HSE predicts that La on Hf's site in monoclinic HfO2 [P21/c] (charge 0, spin 1/2, about C1 symmetry, nucleus: Hf with 7 O at 2.02 to 2.46 Å, 2.04 Å from the atom with the most spin) (remark: the isotropic part lacks core polarization) has an isotropic ¹⁷⁷Hf hyperfine coupling a of -22.6 MHz and an axial ¹⁷⁷Hf hyperfine coupling b (A∥ = a + 2b) of -0.97 MHz.
optB88-vdW on rev-vdW-DF2 geometries predicts that an ordered monolayer of the sulfonic acid C12H26O3S (R-SO3H → RSO3* + ½ H2, R = dodecyl) on clean TiN(100) surface (coverage 4.48 molecules nm⁻², 2 per surface cell) (remark: this kind of calculation missed its lab check; such changes were mostly too negative; noisy by about 0.05 eV) has a change in work function on coating of 0.77 eV.
r²SCAN predicts that the Σ59 (7-13)[11-2] symmetric tilt grain boundary in bcc W (remark: not checked against measurements) has a work of separation to the crystal's plain, relaxed faces of 5.00 J/m² and a work of cleaving the perfect crystal on the boundary's planes of 8.04 J/m².
PBE0-D3(BJ) on r²SCAN+rVV10 geometries predicts that one CH4 molecule in organosilicate glass (SiCOH) with one methyl group to each Si (modelled as Si22C22O33H66) (at one cell's bottleneck, centred 1.88 Å from the nearest atom of the undisturbed glass, closest contact H to H 2.06 Å) (remark: not checked against measurements; the glass is a bond-switching model; what the saddle joins is unconfirmed; the top is approximate, as no saddle converged) has a barrier to permeation (highest point of the easiest path through the glass, relative to the free gas) of 0.29 eV and a barrier to diffusion (highest point of the easiest path through the glass, relative to the lowest site) of 0.56 eV.
r²SCAN predicts that an O atom (bonded to 1 In, 1 Ga and 1 Zn; to 2 In, 1 Ga and 1 Zn without the defect; 2.94 Å from the defect) at an O vacancy holding two H (charge +2; as one H on metal and a hydroxyl; the missing O was bonded to 1 In and 2 Ga; nearest metals Ga at 1.7 Å, In at 2.2 Å, Ga at 2.5 Å, Zn at 3.0 Å and Ga at 3.5 Å) in amorphous InGaZnO4 of low density (5.53 g/cm³) (remark: not checked against measurements; a learned potential made the glass; without the cell's charged background, about 0.2 eV higher per unit of positive charge; with the core hole its sign may differ) has an initial-state O 1s binding-energy shift (relative to its element's mean in the defect-free film) of 0.18 eV and an initial-state O 1s binding-energy shift (relative to the same atom without the defect) of -0.15 eV.
r²SCAN predicts that an O atom (bonded to 1 Ga and 3 Zn; 2.44 Å from the defect) at an O vacancy holding one H (charge -1; as H on metal; the missing O was bonded to 2 Ga and 1 Zn; nearest metals Ga at 1.7 Å, Zn at 1.8 Å, Ga at 2.5 Å, Zn at 3.1 Å and Zn at 3.3 Å) in amorphous Ga-Zn-O with Ga:Zn = 1:5 (remark: not checked against measurements; a learned potential made the glass; metals trap two of the electrons, and in HSE06 such forms are almost never as stable as charge +1; without the cell's charged background, about 0.2 eV higher per unit of positive charge; with the core hole its sign may differ) has an initial-state O 1s binding-energy shift (relative to its element's mean in the defect-free film) of -0.36 eV and an initial-state O 1s binding-energy shift (relative to the same atom without the defect) of -0.60 eV.
HSE gives an oxygen vacancy near the a-Al$_{2}$O$_{3}$/β-Ga$_{2}$O$_{3}$($\bar{2}$01) interface (layer: amorphous Al$_{2}$O$_{3}$, distance from interface 2: 2.6 Å, bonded atoms: 3 Al) (remark: one site in one model; includes a wider rearrangement of the stack; not converged with the cell's size; a lower structure may be missing; this method missed its lab check; includes rebonding) a mass-weighted displacement ΔQ between the charge states (+2/0) of 13.0 amu^½ Å.
DD-r²SCAN gives a F-for-C substitution in 4H-silicon carbide (quasi-cubic C site, spin moment 0 μB in charge state +1 and 1 μB in charge state 0) a transition level above valence band (+1/0) of 2.98 eV and a transition level below conduction band (+1/0) of 0.52 eV.
GGA-PBEsol gives substitutional C on the O site in a W(110)/monoclinic HfO$_{2}$(010)/W(110) stack with 5.6 excess O atoms per nm² (at interface 1, 1.5 Å away from the last atomic plane of the electrode, bonded to 2×Hf and 2×W, 9.4×10¹³ cm⁻²) (remark: one site in one model) a number of Bader electrons that the electrode gains from the defect of -0.38 and a Bader charge of the C atom of -1.53 e.
HSE gives a substitutional Cu impurity in diamond cubic silicon [Fd$\bar{3}$m, No. 227] (charge 0, spin 1/2, about Cs symmetry, nucleus: Si with 1 Cu at 2.28 Å and 3 Si at 2.32 to 2.37 Å, 3.8 Å from the atom with the most spin) (remark: not the lowest state that a search found; not HSE06's ground state; may be spin-contaminated; sensitive to the k-mesh; rough, as it's sensitive to the k-mesh; the isotropic part lacks core polarization) a principal ²⁹Si hyperfine value (smallest in size) of -50.6 MHz, a principal ²⁹Si hyperfine value (middle in size) of -52.4 MHz and a principal ²⁹Si hyperfine value (largest in size) of -93.9 MHz.
transition-state theory on r²SCAN+rVV10 predicts that the reaction Si-CH3 + HF → Si-F + CH4 of one molecule with one Si-CH3 bond in porous OSG low-k dielectric (SiCOH) with Si:CH3 = 3:2 (represented by Si$_{27}$C$_{18}$O$_{45}$H$_{54}$) (at one 1.84 Å bond picked for a low transition state, with the attacked Si bonded to O at 1.62, O at 1.62, O at 1.63 and C at 1.84 Å, and the leaving C to H at 1.09, H at 1.10, H at 1.10 and Si at 1.84 Å at angles of 110°, 111° and 111° to the bond) (remark: not checked against measurements; the glass is a bond-switching model; may be several orders of magnitude too high; no tunnelling or back reaction) has a log10 of the rate constant in s⁻¹ (once the molecule is beside the bond, 25 °C) of -15.3 and a log10 of the rate per bond in s⁻¹ (in equilibrium with the gas at 1 bar, 25 °C) of -15.6.
r²SCAN with HSE06 band edges + a polaron self-interaction correction predicts that a Si-for-N substitution in Al$_{7}$GaN$_{8}$ [Cm, No. 8] (ordered alloy structure, 2a position with a local environment of 3 Al and 1 Ga, site–neighbour distances averaging 1.91 Å) (remark: may be too deep; the host's gap may be too narrow; this method missed its lab check) has a transition level above valence band (0/-1) of 2.92 eV and a transition level below conduction band (0/-1) of 2.31 eV.
HSE06 on r²SCAN geometries predicts that crystalline InGaZnO$_{4}$ (R3m) at a substitutional W doping level of 3.1×10²¹/cm³ (Ga-site fraction 25%) (crystal with separate Ga and Zn layers, neutral dopants in a periodic supercell, undoped r2SCAN lattice parameters, C$_{s}$ site symmetry, without SOC) (remark: not checked against measurements; another form is close in energy, and other methods may prefer it; dopant states pin the Fermi level, so the carrier count is an estimate) has a share of the conduction band edge on W of 16 % and a spin splitting of the conduction band edge (minority minus majority) of 0.718 eV.
scalar-relativistic CCSD(T) gives an isolated pair of neutral H and Co atoms (lowest electronic state found, head-on collision, by centre-of-mass energy) (remark: not checked against measurements) a distance of closest approach (at 3000 eV) of 0.0766 Å.
HSE06-D3(BJ)//r²SCAN+rVV10 predicts that the reaction Cl* + H* → HCl(g) (recombinative desorption) at neighbouring atoms of two dimers in one row (Ge-Cl and Ge-H) on otherwise uncovered silicon (001) surface with 2×1 periodicity (2.36 nm² surface cell) (remark: not checked against measurements; a state with two lone dangling bonds may have a lower, spin-polarized form) has a reaction energy (to the separated products) of 1.77 eV, a reaction energy (to the adsorbed products, before desorption) of 1.34 eV and a desorption energy of the gaseous product of 0.42 eV.
r²SCAN gives an O atom (neighbours In at 2.04 Å (which has 4 O), In at 2.22 Å (6 O), In at 2.29 Å (6 O), In at 2.42 Å (6 O); 3.42 Å from the defect) at an O vacancy (charge +1; the missing O was bonded to 4 In; nearest metals In at 2.0 Å, In at 2.2 Å, In at 2.3 Å, In at 2.7 Å and In at 3.4 Å) in amorphous In$_{2}$O$_{3}$ (remark: a learned potential made the glass; it may ionize in a larger cell; this form is never the stable one in HSE06) a net s spin on the atom (in its PAW sphere) of 0.002 electrons and a net p spin on the atom (in its PAW sphere) of 0.034 electrons.
PBEsol ΔSCF on r²SCAN+rVV10 geometries gives a Br atom (bonded to Hf) of intact adsorbed HfBr4 on O(2×2)/Ru(0001) surface with hcp-site O at 1/4 ML coverage (areal coverage of 0.99 per square nanometer) (remark: not checked against measurements; partly dissociated, with a bond stretched by over 18%; a bond of the surface opens) a core-level Br 3d5/2 binding-energy shift (relative to Br bonded to Hf in gaseous HfBr4, after adding the adsorbate-free surface's work function) of -2.06 eV.
rev-vdW-DF2//r²SCAN+rVV10 gives the reaction Mg(acac)* + Cl* → Mg vacancy + MgCl(acac)(g) at a top Mg atom (originally bonded to 5 Cl) on MgCl2(10-14) (1.56 nm² cell) (remark: not checked against measurements) a desorption energy of the etch product of 2.53 eV.
rev-vdW-DF2 gives the reaction MoH2Cp2(g) + 20/3 O3(g) → Mo(s) + 10 CO2(g) + 6 H2(g) (remark: this method missed its lab check, putting depositions too far uphill) an electronic reaction energy of -49.22 eV, a reaction free energy with each gas at 1 bar (200 °C) of -54.81 eV, a reaction free energy with each gas at 1 bar (300 °C) of -55.86 eV and a reaction free energy with each gas at 1 bar (400 °C) of -56.91 eV.
HSE06 ΔSCF on r²SCAN+rVV10 geometries predicts that a surface Al atom (bonded to 3 O, and to Cl of the adsorbate; 0.3 Å above the adsorbate-free surface's top heavy atom) beside intact adsorbed MoOCl4 on bare α-Al2O3(0001) (coverage 0.73 per nm²) (remark: its lab check passed, but had no case like this; partly dissociated, with a bond stretched by over 18%; a bond of the surface opens) has a core-level Al 2p3/2 binding-energy shift (relative to the substrate's own line) of 0.15 eV.
optB88-vdW//r²SCAN+rVV10 predicts that the reaction O-H* + Ta(NtBu)(NMe2)3 → O-Ta(NHtBu)(NMe2)3* (Ta(NtBu)(NMe2)3 = (tert-butylimido)tris(dimethylamido)tantalum) at a full inhibitor layer of (dimethylamino)trimethylsilane (bound by SiMe3(NMe2) + H* → SiC3H9* + C2H7N; 0.7 per nm²) on methylated a-SiO$_{2}$ representing SiOCH, with surface densities of 2.8 nm⁻² for Si-CH$_{3}$ and 1.4 nm⁻² for OH (1.45 nm² supercell) (remark: not checked against measurements; one patch of a glass that a learned potential made; the slab may have a lower form) has a transition-state energy (relative to the separated reactants) of -0.32 eV, an activation barrier (from the adsorbed state) of 0.97 eV, a shift of the transition-state energy by the inhibitor (inhibited less uninhibited surface, each at its best site) of 0.78 eV and a reaction energy (from the separated reactants to the adsorbed products) of -1.71 eV.
RPBE//rev-vdW-DF2 predicts that Ir2P [Fm-3m] (remark: not checked against measurements) has a harmonic enthalpy of formation at 298 K (from solid Ir and black phosphorus) of -0.394 eV/atom.
r²SCAN gives C substituting for O in amorphous HfO$_{2}$ sandwiched between Pt(111) electrodes (at interface 1, 1.2 Å away from the last atomic plane of the electrode, bonded to 2×Hf and 1×Pt, 9.9×10¹³ cm⁻²) (remark: one site in one model; the defect moves or rebonds away from this site; includes another atom's leaving its site; includes a wider rearrangement of the stack; only its sign was checked against measurements) a shift of the electron barrier (positive if the effective work function rises) of 0.05 eV.
r²SCAN-D4//PBE0-D3(BJ) gives gaseous NiCl2(py) (py: pyridine) an energy of the broken-symmetry singlet relative to the triplet of 44.4 kJ/mol.